{"compound": "otherwise clean GaAs(001)-c(4×4)α", "system": "reaction Cl* + H* → HCl(g) (recombinative desorption) at the two atoms of one dimer (Ga-Cl and As-H), the dimer is the middle one of its block, 1.28 nm² cell", "method": "rev-vdW-DF2//r²SCAN+rVV10", "remark": "not checked against measurements", "energy of reaction to the separated products [eV]": 0.90, "reaction energy to the adsorbed products, before desorption [eV]": 0.67, "ΔE_des of the gaseous product [eV]": 0.22}
{"compound": "reaction Ni(acac)* + H* → Ni* + Hacac* on Ni/Si-terminated NiSi(010) (axes b < a < c)", "system": "Hacac: acetylacetone (enol), acac: acetylacetonate", "method": "rev-vdW-DF2", "remark": "this method puts whole depositions too far uphill", "reaction energy with each species adsorbed separately [eV]": -0.38}
{"compound": "reaction H2O* + F* → HF* + OH* on Rh(111) precovered with 11.9 F per nm²", "system": "in-plane cell area 1.01 nm²", "method": "r²SCAN+rVV10//rev-vdW-DF2", "remark": "not checked against measurements; an adsorbed state may be short-lived; the slab's lower magnetic state isn't used", "reaction energy with each species adsorbed separately [eV]": -0.14}
{"compound": "vitreous HfSiO4", "system": "reaction Si-O + NH3 → Si-NH2 + H-O of one molecule with one Si-O bond, breaking one 1.6 Å bond, chosen for its low saddle-point energy, between an attacked Si with 4 O ligands and a leaving O linking 2 Si at an angle of 130°", "method": "rev-vdW-DF2 on r²SCAN+rVV10 geometries", "remark": "the same calculation in r2SCAN+rVV10 missed its lab check on reaction energies; a learned potential made the glass; the search is unsure in glasses with a metal; the attacked bond doesn't fully break", "reaction energy relative to the gas-phase molecule and the pristine glass (negative = exothermic) [eV]": -0.30}
{"compound": "the reaction SiH4* → SiH3* + H* on Si/Ti-terminated Ti5Si3(0001)", "method": "optB88-vdW//rev-vdW-DF2", "remark": "not checked against measurements; the program warned about an electronic state", "reaction energy with each species adsorbed separately [eV]": -1.04}
{"compound": "the reaction NH3* → NH2* + H* on Ru/Si-terminated CsCl-type RuSi(110) precovered with 10.3 Si per nm²", "system": "0.97 nm² cell", "method": "RPBE//rev-vdW-DF2", "remark": "not checked against measurements", "reaction energy with each species adsorbed separately [eV]": -0.43}
{"compound": "the reaction CH3CHCH* → CH2CHCH* + H* on Al-terminated NiAl(100)", "method": "r²SCAN+rVV10//rev-vdW-DF2", "remark": "not checked against measurements", "reaction energy with each species adsorbed separately [eV]": -0.41}
{"compound": "Ge(100)-(2×1), with one I on each dimer atom", "system": "etch step (*Ge)2(*GeI)GeI + F2(g) → (*Ge)2GeIF + *GeIF (F2 breaking the Ge-Ge dimer bond), 1.28 nm² cell", "method": "RPBE//r²SCAN+rVV10", "remark": "not checked against measurements", "ΔE (separated reactants → product) [eV]": -4.12, "reaction energy at the most favourable site found (product relative to separated reactants) [eV]": -4.08}